crystal & symmetry & functional & shear modulus G [GPa] & Young's modulus of elasticity [GPa] & Poisson's ratio (μ) & density ρ [g cm⁻³] & bulk modulus (K) [GPa] & A^U & expt. \\
\hline
PbC$_4$NH$_5$S$_2$ & P$\bar{1}$ & DFT-r2SCAN & 9.6 & 23.6 & 0.23 & 3.29 & 10.4 & 5.6 & - \\
Ag5(PO4)Se & P4/nmm & DFT-r2SCAN & 21.8 & 59.3 & 0.36 & 6.88 & 69.6 & 0.28 & - \\
Bi$_4$Ba$_2$Sb & I4/mmm & r²SCAN+rVV10 & 16.1 & 42.7 & 0.32 & 8.04 & 39.9 & 1.2 & - \\
Pb$_3$P$_2$O$_8$ & C2/c & DFT-r2SCAN & 22.5 & 57.4 & 0.27 & 6.80 & 38.7 & 2.1 & density = 7.43 g/cm³ (low-temperature monoclinic, single crystal, X-ray density); Pb3P2O8 (trigonal high-pressure phase, R-3m): bulk modulus = 43.93 GPa (298 K, fit to data at 1.8-6 GPa, extrapolated to zero pressure, compression) \\